DFT results

Crystal, Symmetry, Case, Method, Remark, Smallest-magnitude principal value of the ¹⁷⁷Hf hyperfine tensor [MHz], Principal component of A(¹⁷⁷Hf) with the second-largest magnitude [MHz], ¹⁷⁷Hf principal hyperfine coupling constant (largest in magnitude) [MHz]
monoclinic hafnium oxide, "P21/c, #14", "As substitutional on O, charge 0, spin 1/2, on the O site with 3 Hf at a mean 2.08 Å, about C1 symmetry, nucleus: Hf with 6 O at 2.02 to 2.24 Å and 1 As at 2.79 Å, 2.79 Å from the atom with the most spin", HSE06 hybrid DFT, this charge is never the stable one; the isotropic part lacks core polarization, 22.3, 22.7, 31.1